triclinic MnCo₃La₄O₁₂ [P1̄] / r2SCAN+U / saturation magnetization: 0.50 T
NaInCr4S8 [F-43m] / r2SCAN / saturation magnetization: 0.51 T
KSrPuBr6 [P-31c] / r2SCAN+U / saturation magnetization: 0.16 T
cubic Cr₄MnAgSe₈ [F4̄3m] / r2SCAN / saturation magnetization: 0.62 T / spin polarization at EF: 100 %
trigonal CsNpP₂O₈ [P3̄] / r2SCAN+U / saturation magnetization: 0.11 T
monoclinic IrMgNa₂O₄ [P2/m] / r2SCAN / saturation magnetization: 0.14 T / spin polarization at EF: -100 %
monoclinic AmLi₅O₆ [C2/m] / r2SCAN / saturation magnetization: 0.21 T
Co2OF3 [Imma] / r2SCAN+U / saturation magnetization: 0.18 T